{"formula": "Sr2ZnHfS5", "sg": "Cmc21", "xc": "r2SCAN", "largest longitudinal e [C/m²]": 0.53, "largest longitudinal d [pC/N]": 8.6, "largest shear d [pC/N]": 8.0, "size of hydrostatic d [pC/N]": 6.8, "largest longitudinal g [mV m/N]": 57.9, "largest thickness coupling k2 [%]": 2.8}
{"formula": "Ca2LaSbO6", "sg": "No. 7", "xc": "r2SCAN", "largest longitudinal e [C/m²]": 0.34, "largest longitudinal d [pC/N]": 4.1, "largest shear d [pC/N]": 5.9, "size of hydrostatic d [pC/N]": 0.8, "largest longitudinal g [mV m/N]": 22.2, "largest thickness coupling k2 [%]": 0.3}
{"formula": "CuPt-ordered GaAlAs2", "sg": "R3m", "xc": "r2SCAN", "largest longitudinal e [C/m²]": 0.18, "largest longitudinal d [pC/N]": 1.5, "largest shear d [pC/N]": 2.7, "size of hydrostatic d [pC/N]": 0.0, "largest longitudinal g [mV m/N]": 14.6, "largest thickness coupling k2 [%]": 0.2}
{"formula": "Ag3VSe4", "sg": "P-43m", "xc": "r2SCAN+rVV10 and r2SCAN", "largest longitudinal e [C/m²]": 0.13, "largest longitudinal d [pC/N]": 14.5, "largest shear d [pC/N]": 25.1, "size of hydrostatic d [pC/N]": 0.0, "largest longitudinal g [mV m/N]": 229, "largest thickness coupling k2 [%]": 0.9}
{"formula": "BaSiAs2", "sg": "No. 122", "xc": "r2SCAN+rVV10 and r2SCAN", "largest longitudinal e [C/m²]": 0.35, "largest longitudinal d [pC/N]": 5.8, "largest shear d [pC/N]": 19.1, "size of hydrostatic d [pC/N]": 0.0, "largest longitudinal g [mV m/N]": 40.0, "largest thickness coupling k2 [%]": 1.2}
{"formula": "Zn2VO3(PO4)", "sg": "Cm", "xc": "r2SCAN", "largest longitudinal e [C/m²]": 2.67, "largest longitudinal d [pC/N]": 52.5, "largest shear d [pC/N]": 62.7, "size of hydrostatic d [pC/N]": 19.8, "largest longitudinal g [mV m/N]": 152, "largest thickness coupling k2 [%]": 23.2}
{"formula": "ordered Mg0.125Zn0.875O", "sg": "No. 8", "xc": "r2SCAN", "largest longitudinal e [C/m²]": 1.32, "largest longitudinal d [pC/N]": 12.6, "largest shear d [pC/N]": 17.3, "size of hydrostatic d [pC/N]": 0.4, "largest longitudinal g [mV m/N]": 120, "largest thickness coupling k2 [%]": 9.2}
{"formula": "Cu2HgSiSe2S2", "sg": "No. 42", "xc": "r2SCAN", "largest longitudinal e [C/m²]": 0.45, "largest longitudinal d [pC/N]": 6.8, "largest shear d [pC/N]": 19.1, "size of hydrostatic d [pC/N]": 2.9, "largest longitudinal g [mV m/N]": 47.2, "largest thickness coupling k2 [%]": 1.3}
{"formula": "NH4NaPO3F·H2O", "sg": "No. 7", "xc": "r2SCAN+rVV10 and r2SCAN", "largest longitudinal e [C/m²]": 0.26, "largest longitudinal d [pC/N]": 6.0, "largest shear d [pC/N]": 10.6, "size of hydrostatic d [pC/N]": 2.7, "largest longitudinal g [mV m/N]": 140, "largest thickness coupling k2 [%]": 2.5}
{"formula": "Y2Cu2O2TeSe", "sg": "P4mm", "xc": "r2SCAN", "largest longitudinal e [C/m²]": 0.21, "largest longitudinal d [pC/N]": 3.1, "largest shear d [pC/N]": 6.9, "size of hydrostatic d [pC/N]": 1.4, "largest longitudinal g [mV m/N]": 19.8, "largest thickness coupling k2 [%]": 0.3}
{"formula": "SrB2Se4", "sg": "No. 9", "xc": "r2SCAN", "largest longitudinal e [C/m²]": 0.80, "largest longitudinal d [pC/N]": 14.0, "largest shear d [pC/N]": 32.3, "size of hydrostatic d [pC/N]": 8.2, "largest longitudinal g [mV m/N]": 156, "largest thickness coupling k2 [%]": 6.7}
{"formula": "SrMg3(CO3)4", "sg": "No. 155", "xc": "r2SCAN", "largest longitudinal e [C/m²]": 0.47, "largest longitudinal d [pC/N]": 6.8, "largest shear d [pC/N]": 16.1, "size of hydrostatic d [pC/N]": 0.0, "largest longitudinal g [mV m/N]": 86.9, "largest thickness coupling k2 [%]": 1.5}
{"formula": "C7H3N2NaO6", "sg": "No. 152", "xc": "r2SCAN+rVV10 and r2SCAN", "largest longitudinal e [C/m²]": 0.02, "largest longitudinal d [pC/N]": 1.1, "size of hydrostatic d [pC/N]": 0.0, "largest longitudinal g [mV m/N]": 31.6, "largest thickness coupling k2 [%]": 0.0, "largest shear thickness coupling k2 [%]": 0.3}
{"formula": "ZnIn2Te3S", "sg": "No. 1", "xc": "r2SCAN+rVV10 and r2SCAN", "largest longitudinal e [C/m²]": 0.24, "largest longitudinal d [pC/N]": 5.9, "largest shear d [pC/N]": 10.4, "size of hydrostatic d [pC/N]": 0.2, "largest longitudinal g [mV m/N]": 57.2, "largest thickness coupling k2 [%]": 0.8}
{"formula": "SrGe6N8", "sg": "No. 44", "xc": "r2SCAN", "largest longitudinal e [C/m²]": 1.89, "largest longitudinal d [pC/N]": 10.1, "largest shear d [pC/N]": 17.9, "size of hydrostatic d [pC/N]": 7.5, "largest longitudinal g [mV m/N]": 55.3, "largest thickness coupling k2 [%]": 9.0}
{"formula": "Li2Si2O5", "sg": "Ccc2", "xc": "r2SCAN", "largest longitudinal e [C/m²]": 0.63, "largest longitudinal d [pC/N]": 5.7, "largest shear d [pC/N]": 8.1, "size of hydrostatic d [pC/N]": 0.2, "largest longitudinal g [mV m/N]": 108, "largest thickness coupling k2 [%]": 5.3}